Formula & Symmetry & Case & Functional & Remark & Result \\
\hline
adsorbate-free rutile-type TiO2(110) & - & ordered monolayer of the phosphonic acid C4H11O3P (R-PO(OH)2 → RPO3H* + H*, R = butyl, H* on a surface anion), 3.49 molecules/nm², 2 per cell & rev-vdW-DF2 & this kind of calculation missed its lab check; sensitive to the slab's thickness; protons moved, so the layer isn't quite the equation's product & monolayer thickness (from the uncoated surface's top atom to the molecules', not counting H) 5.1 Å \\
W & Im-3m & random distribution of Mo on the W sublattice, concentration of 12.0 per 100 host sites & PBEsol & - & shortest distance from Mo to the nearest Mo 2.72 Å; shortest distance from Mo to the nearest W 2.71 Å; shortest distance from W to the nearest W 2.71 Å \\
CoSi2 & Fm-3m & randomly placed In atoms on Si sites, 12.1 per 100 lattice sites, or 18% of the Si sites & PBEsol & - & root-mean-square displacement of the atoms from their lattice sites 0.31 Å; largest principal strain against the perfect crystal at equal volume (in any cell, uncertain by up to 2 points) 1.5 % \\
the reaction Ir(CH2CHCH2)* → Ir(CH2CHCH)* + H* on Si-terminated IrSi(011) (axes b < a < c) precovered with 2.5 Cl per nm² & - & 1.57 nm² cell & rev-vdW-DF2 & the barrier may be too low, as DFT didn't follow the whole path & C-H distance in the transition state (breaking bond) 1.67 Å; magnitude of the transition state's imaginary frequency (rigid slab) 718 cm-1; net Bader charge on the adsorbate in the transition state -0.42 e; zero-point correction to the forward barrier -0.21 eV \\
AlN & - & pair made of Ga substituting for Al and Li substituting for Al, charge -1, spin 1/2, about Cs symmetry, nucleus: N with 3 Al at 1.82 to 1.84 Å and 1 Li at 1.95 Å, 3.36 Å from the atom with the most spin & r2SCAN on HSE06 geometries & - & quadrupole coupling eQVzz/h of ¹⁴N -0.57 MHz; net spin on the atom (in its Voronoi cell) 0.031 electrons \\
Al2O3(1-102) (α phase, clean surface) & - & surface O atom (bonded to H and 3 Al; donating an H bond to S; 0.1 Å above the adsorbate-free surface's top heavy atom) beside reacted H2S (split into SH (on Al) and H (on O)), adsorbed at an areal density of 0.82/nm² & r2SCAN+rVV10 & other products may be lower & bond length O-H 1.01 Å; shortest bond length O-Al 1.85 Å; longest bond length O-Al 2.15 Å; hydrogen-bond length from H to its acceptor (donated to S) 2.07 Å \\
indium gallium oxide (amorphous, 2 In per 1 Ga) & - & In atom (bonded to 6 O; to 5 O without the defect; 2.71 Å from the defect) at interstitial H (charge -1; as a hydroxyl; nearest metals In at 2.5 Å, In at 2.7 Å, In at 2.7 Å, In at 2.7 Å and In at 2.8 Å) & r2SCAN & such values missed their lab check, which had only other elements; a learned potential made the glass; metals trap two of the electrons, and in HSE06 such forms are almost never as stable as charge +1; includes a lasting rearrangement of the glass & quadrupole coupling C_Q of ¹¹⁵In 157 MHz; field-gradient asymmetry η 0.71 \\
(101) surface of α-cristobalite SiO2 with 4.9 Q³ silanols per nm² & - & reaction O-In(NMe2)2* + NH3 → O-In(NH2)(NMe2)* + HNMe2 (co-reactant's ligand exchange; following O-H* + In(NMe2)3 → O-In(NMe2)2* + HNMe2; the grafted In is bonded to one O and one OH of the surface), lateral cell size 1.63 nm² & HSE06-D3(BJ)//r2SCAN+rVV10 with a ωB97M-V cluster correction & not checked against measurements; the starting surface has a lower form & adsorption energy before reaction (negative if bound) -0.87 eV; reaction energy (from the separated reactants to the separated products) 0.73 eV; reaction energy (from the separated reactants to the adsorbed products, before desorption) -0.59 eV; desorption energy of the gaseous product 1.32 eV \\
orthorhombic Pca2₁ ZrO2 & - & (101) film, ε_xx = ε_yy = +2%, lowest unconstrained switching pathway found, 32 f.u. switched & r2SCAN & not checked against measurements; its saddle is one of uniform reversal & switching barrier 23.6 meV per formula unit \\
one Br atom on free-standing pristine monolayer 1H-WS2 & - & - & RPBE-D3(0) on r2SCAN+rVV10 geometries & barely checked against measurements & binding energy (at its deepest site, against the free atom, positive if bound) 0.71 eV; energy relative to ½ Br2 (at its deepest site) 0.40 eV \\
rhombohedral LaAlO3 & R-3c & N on O's site next to a vacancy of Al, charge +2, atom: N with 2 O at 1.28 Å and 3 La at 2.75 to 3.12 Å, part of the defect & r2SCAN & - & Bader charge of N (ground state) 0.53 e \\
gaseous Au(PMe3) & - & name: (trimethylphosphine)gold & binary-encounter-Bethe (BEB) theory on G0W0 levels//ωB97X-D3(BJ) & not checked against measurements & electron-impact ionization rate coefficient (Maxwellian electrons, kT = 2 eV) 2.3e-15 m³/s; electron-impact ionization rate coefficient (Maxwellian electrons, kT = 3 eV) 1e-14 m³/s; electron-impact ionization rate coefficient (Maxwellian electrons, kT = 5 eV) 4.4e-14 m³/s; electron-impact ionization rate coefficient (Maxwellian electrons, kT = 10 eV) 1.8e-13 m³/s \\
bare Ru(0001) & - & band of the in-plane vibration of H bonded to three Ru (2 modes per cell) at the reacting site after the step Me* → CH2* + H* (earlier: Me is adsorbed alone), 1.0 nm² cell & rev-vdW-DF2 & such values missed their lab check in r2SCAN+rVV10; the product may have lower forms & harmonic wavenumber (intensity-weighted mean) 727 cm-1 \\
Sb-doped α-Ga2O3 (space group R-3c), 1.56% Sb on the Ga sublattice, 6.5×10²⁰ cm⁻³ & - & regularly spaced neutral dopants, constrained to the pristine r2SCAN cell, no SO coupling & TASK on r2SCAN geometries & not checked against measurements & calculated mean energy of the impurity band in the gap (above the valence band edge) 2.82 eV; calculated bottom of the impurity band in the gap (above the valence band edge) 2.77 eV; calculated top of the impurity band in the gap (above the valence band edge) 2.83 eV; filling of the impurity band in the gap 100 %; share on Sb of the impurity band in the gap 35 %; share on Sb's neighbors of the impurity band in the gap 54 % \\
amorphous InGaZnO4 with a surface OH density of 6.9 nm⁻² & - & band of the scissor of SiH2 bonded to N and O (one mode per cell) at the reacting site before the step O-H* + O-SiH2(NHtBu)* → (O)2SiH2* + tBuNH2 (earlier: SiH2(NHtBu)2 binds at O-H and loses NHtBu as tBuNH2), A_cell = 1.2 nm² & rev-vdW-DF2 & such values missed their lab check in r2SCAN+rVV10; one small patch, and a learned potential made the glass & harmonic wavenumber 921 cm-1 \\
hexagonal La2O3 & P-3m1 & pair made of Y substituting for La and an O-site vacancy, charge +1, spin 1/2, on the O site with 6 La at a mean 2.73 Å, about Cs symmetry, nucleus: Y with 6 O at 2.19 to 2.61 Å, part of the defect, 3.97 Å from the atom with the most spin & DD-PBE0 on HSE06 geometries & the isotropic part lacks core polarization & isotropic ⁸⁹Y hyperfine coupling a -17.2 MHz; axial ⁸⁹Y hyperfine coupling b (A∥ = a + 2b) -2.56 MHz \\
In-Ga-Zn oxide (amorphous, 3:2:1 metal atomic ratio) & - & Ga atom (bonded to 4 O; 2.45 Å from the defect) at an O vacancy (charge 0; the missing O was bonded to 1 In, 1 Ga and 1 Zn; nearest metals In at 1.8 Å, Ga at 2.5 Å, Zn at 2.6 Å, Zn at 2.7 Å and In at 3.3 Å) & HSE06 on r2SCAN geometries & such values missed their lab check; a learned potential made the glass; it may ionize in a larger cell & quadrupole coupling C_Q of ⁷¹Ga 30.8 MHz \\
single In atom on unsupported pristine monolayer hexagonal BN at 2% equibiaxial tensile strain & - & at the saddle point for penetration through the sheet & r2SCAN+rVV10 & - & deformation energy of the sheet 12.84 eV \\
Zr & P63/mmc & vacancy-mediated migration of Mn, replacing zirconium, with a zirconium-site vacancy as its partner & r2SCAN & - & magnetic moment of Mn (in the lowest state) 4.04 μB; relaxation volume (in the lowest state) -17.0 Å³; shortest Mn-Zr distance (in the lowest state) 3.07 Å \\
diffusion of the substitutional Si–V_Al complex along the [1-10]-axis Σ3 (112) symmetric tilt grain boundary of RhAl (CsCl type) & - & - & RPBE & not checked against measurements & migration barrier (along [1-10]) 1.67 eV; migration barrier (along [11-1]) 2.13 eV; migration barrier in the easiest direction minus the bulk's -0.40 eV; migration barrier in the easiest direction minus the bulk's, plus the segregation energy -0.37 eV \\
AsIn & - & interstitial B, defect charge +1, carrier-phonon scattering not included & HSE06 (partly with r2SCAN force constants) + T-matrix and Boltzmann transport & the same calculation in r2SCAN missed its lab check on dopants that give free carriers; the defect's scattering is probably a little low; from a small supercell, whose images affect the defect strongly & threshold defect concentration (lowering the lattice thermal conductivity at 300 K by 10%) 2.4e+18 cm⁻³; threshold defect concentration (lowering the lattice thermal conductivity at 300 K by 50%) 6.1e+19 cm⁻³ \\
intermediate species formed as Pt(CH3O)F5 and CH3OH undergo gas-phase protonolysis to Pt(CH3O)2F4 and HF & - & triplet, whose only reacting bonds are the old Pt-F and the new H-F & r2SCAN-D4//ωB97X-D3(BJ) & not checked against measurements; a species has a lower, rearranged form; strong spin-orbit coupling is left out & enthalpy at 298 K relative to the separated reactants 3.8 kJ/mol \\
B2Zr & P6/mmm & C at a vacancy trap on the Zr sublattice & r2SCAN+rVV10 on rescaled r2SCAN geometries & not checked against measurements & log10 of the vacancies per host atom needed to trap half of the C (100 °C) -18.1; log10 of the vacancies per host atom needed to trap half of the C (400 °C) -10.7; log10 of the vacancies per host atom needed to trap half of the C (800 °C) -7.3 \\
wurtzite GaN & P63mc & Cr on Ga's site, neutral, 3 unpaired electrons, 1e20 defects/cm³, averaged over directions & HSE06 (partly with r2SCAN force constants) + T-matrix and Boltzmann transport & the same calculation in r2SCAN missed its lab check; leaves out scattering by the defect's spin or reorientation; from a small supercell, whose images affect the defect strongly; the force constants are rough & lattice thermal conductivity at 300 K (free paths limited by boundaries to 20 nm) 19.0 W/(m K); lattice thermal conductivity at 300 K (free paths limited by boundaries to 100 nm) 45.6 W/(m K); lattice thermal conductivity at 300 K (free paths limited by boundaries to 1000 nm) 84.3 W/(m K) \\
bare Al(111) surface & - & surface Al atom (bonded to 9 Al, and to Si of the adsorbate; 0.1 Å above the adsorbate-free surface's top heavy atom) beside the adsorbed product of the step SiCl4 → SiCl3* + Cl*, adsorbed at an areal density of 0.91/nm² & r2SCAN on r2SCAN+rVV10 geometries & the product may have lower forms & Bader charge of Al (ground state) 0.63 e; Bader charge of Al (with the core hole, counting its charge) -1.00 e \\
monoclinic Ga2O3 & - & pair made of Al substituting for Ga and Si substituting for Ga, charge +1, at a 6-fold site of Ga and a 4-fold site of Ga, Cs symmetry, local vibrational mode: the highest of 4, mainly a stretch of O-Si & PBEsol at r2SCAN's lattice & its lab check passed, but had no case like this & harmonic wavenumber 870 cm-1 \\
tungstenite (S2W) & P63/mmc & pair made of C substituting for S and a W-site vacancy, 2H polytype, at the measured lattice, charge -2, C1 symmetry, local vibrational mode: the 2nd highest of 4 & HSE06 & - & harmonic wavenumber 791 cm-1 \\
monoclinic HfO2 & P21/c & F on O's site next to Ti on Hf's site, charge 0, spin 1/2, on the O site with 3 Hf at a mean 2.08 Å, about C1 symmetry, nucleus: O with 1 Ti at 2.12 Å and 3 Hf at 2.12 to 2.22 Å, 2.12 Å from the atom with the most spin & DD-PBE0 on HSE06 geometries & - & isotropic ¹⁷O hyperfine coupling a 2.21 MHz; axial ¹⁷O hyperfine coupling b (A∥ = a + 2b) -1.48 MHz; quadrupole coupling eQVzz/h of ¹⁷O -1.02 MHz; net spin on the atom (in its Voronoi cell) 0.010 electrons \\
In-Ga-Zn oxide (amorphous, 2:3:1 metal atomic ratio) & - & In atom (neighbours O at 2.11, 2.22, 2.27 and 2.42 Å; nearest metal Zn at 3.22 Å; 2.07 Å from the defect) with the most spin in its sphere at an O vacancy holding one H (charge 0; as H on metal; the missing O was bonded to 1 In, 1 Ga and 1 Zn; nearest metals Ga at 1.9 Å, Zn at 2.0 Å, In at 2.1 Å, In at 3.2 Å and In at 3.2 Å) & HSE06 on r2SCAN geometries & not checked against measurements; a learned potential made the glass; it may ionize in a larger cell; this method's Ga and In couplings were 30 to 70% too small in two measured radicals; the isotropic part lacks core polarization; this form is never the stable one in HSE06 & isotropic ¹¹⁵In hyperfine coupling 8234 MHz; principal ¹¹⁵In hyperfine value (smallest in size) 8160 MHz; principal ¹¹⁵In hyperfine value (middle in size) 8164 MHz; principal ¹¹⁵In hyperfine value (largest in size) 8378 MHz \\
HfO4Zr & P21 & Rh substituting for Zr, alloy with an ordered atomic arrangement & HSE06 & not converged with the cell's size; less sure for a partly filled d or f shell; a charge may not be stable; the carriers may be the host's own; the host's gap may be too narrow & transition level above valence band (+3/+2) 0.27 eV; transition level below conduction band (+3/+2) 5.46 eV \\
reaction Hf(N(CH3)2)4(NH)* → Hf(HN(CH3)2)(N(CH3)2)3N* on Hf/N-terminated HfN(100) & - & - & rev-vdW-DF2 & - & N-H distance in the transition state (breaking bond) 1.37 Å; N-H distance in the transition state (forming bond) 1.32 Å; magnitude of the transition state's imaginary frequency (rigid slab) 1455 cm-1; net Bader charge on the adsorbate in the transition state -1.50 e; zero-point correction to the forward barrier -0.05 eV \\
gaseous NbF5(NCMe) & - & name: (acetonitrile)pentafluoroniobium & binary-encounter-Bethe (BEB) theory on Hartree-Fock orbitals with an ωB97M-V threshold & not checked against measurements; its ionization threshold is unsure & electron-impact ionization rate coefficient (Maxwellian electrons, kT = 2 eV) 2.6e-17 m³/s; electron-impact ionization rate coefficient (Maxwellian electrons, kT = 3 eV) 4.8e-16 m³/s; electron-impact ionization rate coefficient (Maxwellian electrons, kT = 5 eV) 6e-15 m³/s; electron-impact ionization rate coefficient (Maxwellian electrons, kT = 10 eV) 5.2e-14 m³/s \\